First-principles data

DFT-r2SCAN predicts that CuKSe$_{3}$Zr (space group #63) has a D$_{calc}$ of 4.90 g/cm^3, an energy above the lowest-energy combination of other phases of -57 meV per atom and a cohesive energy (E$_{coh}$) of 4.33 eV per atom.
an optimally tuned hybrid (PBE-based) gives AgMg2GaS4 (space group I-42m) a tuned short-range Hartree–Fock exchange fraction of 33.2 % and a spread Ω of the Wannier function used in the optimal tuning of 2.06 Å².